First-principles data

r2SCAN+U run on double perovskite Ba₂CoMoO₆, at 600 K finished: cubic anharmonicity of the forces at classical thermal amplitudes as a percentage of the harmonic term = 23, four-phonon percentage of the total scattering rate of heat-carrying phonons = 15, coherence contribution to lattice thermal conductivity in percent = 15
r2SCAN run on Ga₂SiO₄F₂ (space group Pnma, orthorhombic), at 600 K finished: frequency at which the normalised accumulated lattice thermal conductivity reaches 50% = 70 cm⁻¹, frequency at which the normalised accumulated lattice thermal conductivity reaches 90% = 149 cm⁻¹
HSE06 run on PrAgPb (space group P6₃mc, hexagonal), electron carriers finished: Seebeck coefficient S at T = 600 K and doping concentration 1e+18 cm⁻³ = -25 uV/K, Seebeck coefficient S at T = 600 K and doping concentration 1e+19 cm⁻³ = -25 uV/K, Seebeck coefficient S at T = 600 K and doping concentration 1e+20 cm⁻³ = -28 uV/K, Seebeck coefficient S at T = 600 K and doping concentration 1e+21 cm⁻³ = -34 uV/K
r2SCAN+SOC run on Se₂S (space group P1, triclinic), mobile holes (h⁺) (remark: The undoped crystal's own electrons and holes change the coefficient by 10 μV/K or more up to 10¹⁸ per cm³ at 900 K, and the second set's often at heavier doping and lower temperature too. Those values hang on the gap, and on giving electrons and holes the same relaxation time. r2SCAN usually makes a gap too narrow. HSE06 gives these bands a gap of 1.95 eV) finished: Seebeck coefficient S at room temperature and doping concentration 1e+18 cm⁻³ = 628 uV/K, Seebeck coefficient S at room temperature and doping concentration 1e+19 cm⁻³ = 430 uV/K, Seebeck coefficient S at room temperature and doping concentration 1e+20 cm⁻³ = 242 uV/K, Seebeck coefficient S at room temperature and doping concentration 1e+21 cm⁻³ = 97 uV/K
r2SCAN run on CaZn₂Al₂ (space group I4/mmm, tetragonal) finished: plasma frequency = 6.4 eV, rms Fermi velocity √⟨v_F²⟩ = 0.94 ×10⁶ m/s, ω_log = 19 meV, Allen–Dynes root-mean-square phonon frequency ω_2 = 24 meV, electron-phonon coupling constant λ times mean square phonon energy = 180 meV², phonon energy at 50% of the integrated e-ph coupling strength λ = 22 meV
r2SCAN run on LaCuGa₃ (space group I4mm, tetragonal) finished: pressure coefficient of the highest-frequency mode = 5.0 cm-1/GPa, Gruneisen parameter of the highest phonon mode = 1.92, lowest mode gamma of vibrations at 50 cm-1 or higher = 1.6, bulk modulus B = 86 GPa
HSE06+SOC run on ordered Hg₀.₂₅Cd₀.₇₅Te (space group I4̄2m, tetragonal), mobile holes (h⁺) finished: (S²σ/τ)_max at room temperature = 5.4 ×10¹⁰ W/(m K² s), (S²σ/τ)_max at T = 600 K = 15 ×10¹⁰ W/(m K² s), (S²σ/τ)_max at T = 900 K = 29 ×10¹⁰ W/(m K² s)
HSE06+SOC run on BaMg2Ge2 (space group I4/mmm), holes finished: (S²σ/τ)_max at room temperature = 1.2 ×10¹⁰ W/(m K² s), (S²σ/τ)_max at T = 600 K = 5.4 ×10¹⁰ W/(m K² s), (S²σ/τ)_max at T = 900 K = 9.0 ×10¹⁰ W/(m K² s)
r2SCAN run on GaSb₃(PO₄)₆ (space group R3, rhombohedral) finished: Fröhlich coupling constant α for electrons = 2.46, electron polaron binding energy E_p = 190 meV, polaron mass for electrons = 1.2 m_e, hole Fröhlich coupling constant = 8.38, mean LO phonon frequency ω_LO = 75 meV
r2SCAN+rVV10 run on AgIn₄AlSe₈ (space group P4̄2m, tetragonal) finished: average second-order on-site IFC of Ag atoms = 51 N/m, average second-order on-site IFC of In atoms = 139 N/m, average second-order on-site IFC of Al atoms = 164 N/m, average second-order on-site IFC of Se atoms = 119 N/m
r2SCAN run on HfTaO₃N (space group P2₁, monoclinic) finished: Hf a-axis RMS displacement at 298 K = 0.051 Å, rms displacement of Hf along the b axis at 298 K = 0.051 Å, rms thermal displacement of Hf atoms parallel to c at 298 K = 0.051 Å, Ta a-axis RMS displacement at 298 K = 0.050 Å, rms displacement of Ta along the b axis at 298 K = 0.046 Å, rms thermal displacement of Ta atoms parallel to c at 298 K = 0.048 Å
r2SCAN run on L10 TiGa finished: a-axis plasma energy = 5.3 eV, ħω_p,c = 4.4 eV